DD-RSH-CAM run on N2 Na1 Ta1 [I-42d], Si substitutional on N, 1 in every 16 substituted finished: theoretical E_gap (HOMO-LUMO) = 1.699 eV, total spin moment per cell = 1 μB, largest single-site spin moment (m_max) = 0.219 μB
optB86b-vdW run on Hf1 Nb1 S8 Sn2 [P3m1] finished: density of states N(E) averaged over approximately EF ± 0.4 eV = 0.206 states/eV per atom